{"compound": "RbCdSbF₆", "space_group": "P312, trigonal", "method": "SevenNet-0 (machine-learned potential)", "elastic stiffness constant C11 [GPa]": 36.43, "elastic stiffness constant C12 [GPa]": 36.33, "elastic stiffness constant C13 [GPa]": 12.78, "elastic stiffness constant C33 [GPa]": 18.95, "elastic stiffness constant C44 [GPa]": 8.89}
{"compound": "SnGeP2", "space_group": "I-42d", "method": "PET-OMAD-S (machine-learned potential)", "remark": "doubtful: the cell is unstable against strain in DFT", "elastic stiffness constant C11 [GPa]": 109.7, "elastic stiffness constant C12 [GPa]": 67.04, "elastic stiffness constant C13 [GPa]": 30.10, "elastic stiffness constant C33 [GPa]": 35.86, "elastic stiffness constant C44 [GPa]": 9.77}
{"compound": "rubidium potassium gold phosphide RbKAu₄P₂", "space_group": "I4̄, tetragonal", "method": "MACE-MPA-0 (machine-learned potential)", "elastic stiffness constant C11 [GPa]": 22.42, "elastic stiffness constant C12 [GPa]": 23.15, "elastic stiffness constant C13 [GPa]": 44.87, "elastic stiffness constant C33 [GPa]": 100.5, "elastic stiffness constant C44 [GPa]": -0.49}
{"compound": "YPdZn4", "space_group": "R3m", "method": "DFT (PBEsol)", "remark": "doubtful: the cell is unstable against strain in DFT", "elastic stiffness constant C11 [GPa]": 128.8, "elastic stiffness constant C12 [GPa]": 93.05, "elastic stiffness constant C13 [GPa]": 80.53, "elastic stiffness constant C33 [GPa]": 158.2, "elastic stiffness constant C44 [GPa]": 6.22}